According to DD-PBE0 on HSE06 geometries, Zr at the Al position complexed with Ca at the Al position (Zr_Al–Ca_Al) in alpha-Al2O3 (charge +2, spin 1, about C1 symmetry, nucleus: Al with 6 O at 1.80 to 2.19 Å, 2.19 Å from the atom with the most spin) (remark: the isotropic part lacks core polarization) has an isotropic ²⁷Al HFCC of -12.7 MHz and a ²⁷Al dipolar hyperfine coupling b (A∥ = a_iso + 2b) of 0.33 MHz. According to DD-PBE0 on HSE06 geometries, a N vacancy complexed with Li at the Al position (V_N–Li_Al) in w-AlN (charge +2, spin 1/2, about Cs symmetry, nucleus: Al with 4 N at 1.87 to 1.88 Å, 1.88 Å from the atom with the most spin) (remark: the isotropic part lacks core polarization) has an isotropic ²⁷Al HFCC of -28.2 MHz and a ²⁷Al dipolar hyperfine coupling b (A∥ = a_iso + 2b) of 1.33 MHz.